First-principles data

r²SCAN run on Na5H4F in C2/m, (110) surface, 9.5 Å film finished: ionization potential (IP) = 4.32 eV
PBEsol+DMFT run on FeRuCo6Ni6 in #38 finished: largest long-lived d-shell local moment in the paramagnetic state = 1.967 μB, largest instantaneous d-shell moment m_inst = 2.481 μB
HSE run on In3Sn in I4/mmm finished: D(E) averaged from about 0.2 eV below to about 0.2 eV above EF = 0.395 states/eV per atom, average band velocity magnitude at EF = 14.80 10⁵ m/s
r²SCAN run on LaPd4Ga in Cmmm, Sn substituting for Ga, 12.5% Sn finished: lattice parameter along the a axis = 5.608 Å, lattice parameter b = 8.789 Å, c-axis lattice parameter = 4.458 Å, mean dopant–neighbour distance over the 8 closest atoms = 2.690 Å, lattice volume change on a per-atom basis = 0.926 %
HSE run on InAl2As2Sb in I-4m2, (100) surface, 4.2 Å film finished: computed bandgap energy = 2.08 eV
DD-r2SCANH run on Pb3O4 in #135, boron-on-oxygen substitution (site 1 of 2), 1 in 16 finished: computed largest gap near EF = 1.668 eV, computed E_LUMO − E_HOMO = 1.668 eV, total magnetization of the cell = 1 μB, largest on-site spin moment = 0.251 μB [expt.: undoped Pb3O4 (red lead, P42/mbc): band gap = 2.14 eV]
GGA-PBEsol run on Pt3In4 in #166, neutral indium antisite on the platinum site (next to 6 In and 2 Pt), 28-atom cell, In-rich finished: ΔEf = -0.29 eV
GGA-PBEsol run on Cs2TlMnCl6 in #225 finished: elastic tensor component C44 = 6.67 GPa, largest on-site spin moment = 3.726 μB, Voigt-Reuss-Hill Poisson ratio ν_VRH = 0.329, longitudinal wave speed cL in a polycrystal = 2.971 km/s, transverse wave speed cT in a polycrystalline solid = 1.501 km/s, elastic Debye temperature θD = 162.2 K
HSE run on LiLuS2 in #141, (0 0 1) surface, 8.1 Å film finished: ionization potential (IP) = 5.58 eV
HSE run on RbBrF6 in #166, (11-20) surface, 3.9 Å film finished: E_vac − E_CBM = 3.68 eV
GGA-PBEsol run on ordered Ta0.5Nb0.5Mo in #123 finished: lowest zone-centre optic mode frequency (negative when imaginary) = 120.1 cm⁻¹
vdW-DF-C09 run on Rh2Co5 in #166 finished: D(E) averaged from about 0.4 eV below to about 0.4 eV above EF = 1.361 states/eV per atom, near-EF spin polarization = -28.43 %, largest on-site spin moment = 1.688 μB
GGA-PBEsol run on In3Se2S2 in C2/m, (010) surface, 5.8 Å film finished: D(E) averaged from about 0.2 eV below to about 0.2 eV above EF = 0.281 states/eV per atom
r²SCAN run on Pd13Sn2 in #2 finished: D(E) averaged from about 0.4 eV below to about 0.4 eV above EF = 0.939 states/eV per atom
HSE run on rhombohedral LaAlO3 in R-3c, Ru substituting for Al, 25% Ru (remark: doubtful) finished: computed largest gap near EF = 1.845 eV [expt.: undoped LaAlO3 (perovskite, R-3c): band gap = 5.6 eV]
MACE-MPA-0 (machine-learned potential) run on BaMgSeSO8 in #146 finished: transverse wave speed cT in a polycrystalline solid = 2.667 km/s, elastic Debye temperature θD = 366.7 K
r²SCAN run on KMnSbI6 in #149, (11-20) surface, 7.6 Å film finished: ionization potential (IP) = 6.35 eV
HSE run on InNbO4 in #13, arsenic-on-niobium substitution, 1 in 4 (remark: doubtful: it includes the strain energy of another functional's geometry) finished: ΔE_sub = 6.04 eV
r²SCAN run on MoSi2-type Au2Al in #139, (1 0 0) surface, 6.7 Å film finished: surface formation energy = 1.28 J/m²
r2SCAN+rVV10 run on ScNbCo2Sb2 in #31 finished: V/N = 17.7 A^3/atom
r²SCAN run on GdSF in #129, chlorine-on-sulfur substitution, 1 in 8 (remark: doubtful) finished: total magnetization of the cell = 55.81 μB, largest on-site spin moment = 6.960 μB
HSE12 run on YbIr, (110)-oriented film, about 12 Å thick, with Pd for the outermost Ir finished: work function Φ = 2.96 eV
r²SCAN run on LiCaGaF6 in #149, (11-20) surface, 5.1 Å film finished: ionization potential (IP) = 8.68 eV
HSE run on HfPdSb in Pnma, Cd substituting for Sb, 1 in 8 finished: D(E) averaged from about 0.4 eV below to about 0.4 eV above EF = 0.330 states/eV per atom
GGA-PBEsol run on BaIr2In5 in #71, (1 0 0) surface, 4.3 Å film finished: computed bandgap energy = 0.00 eV
HSE run on Si35C33O2 in #143, far pair (remark: doubtful) finished: computed E_LUMO − E_HOMO = 0.000 eV
HSE run on MgCd3S3Se in #8, (0 1 0) surface, 10.3 Å film finished: computed bandgap energy = 2.79 eV
mBEEF run on ordered Sn0.2Ge0.8 in #12, neutral germanium vacancy (site 3 of 4), 30-atom cell finished: D(E) averaged from about 0.4 eV below to about 0.4 eV above EF = 0.222 states/eV per atom
MACE-MPA-0 (machine-learned potential) run on RuRh2Pt in #99 finished: lowest zone-centre optic mode frequency (negative when imaginary) = 108.8 cm⁻¹
r²SCAN run on La3Pt4ZnCd3 in #8 finished: D(E) averaged from about 0.4 eV below to about 0.4 eV above EF = 0.515 states/eV per atom, mixing energy relative to La3Pt4Zn4 and La3Pt4Cd4 in the Immm structure = 4.155 meV per atom
r²SCAN run on Ta4AlC3 in #194, titanium-on-tantalum substitution (6-fold site), 12.5% Ti finished: lattice parameter along the a axis = 3.108 Å, c-axis lattice parameter = 24.13 Å, mean dopant–neighbour distance over the 6 closest atoms = 2.196 Å, lattice volume change on a per-atom basis = -1.265 %
r²SCAN run on Ta5W4Cu in #123, (1 0 1) surface, 12.6 Å film finished: surface formation energy = 3.43 J/m²